DFT results

| Crystal | Symmetry | Theory | Result |
|---|---|---|---|
| Cd₅S₄Te | I4̄m2, No. 119 | r2SCAN | formation enthalpy -0.8 eV per atom |
| In₅Sn | C2/m, No. 12 | SevenNet-l3i5 (machine-learned potential) | volume 28 Å³ per atom |